Simulation summary

According to r2SCAN+U shifted to the HSE06 gap, Ac2MgCrO6 [P21/c] has a static refractive index n(0) of 2.16, an optical permittivity ε_opt of 4.67, a 589 nm refractive index of 2.27, a long-wavelength birefringence of 0.091, a birefringence at a wavelength of 589 nm of 0.139 and a direct absorption onset at α = 1 μm⁻¹ of 2.62 eV.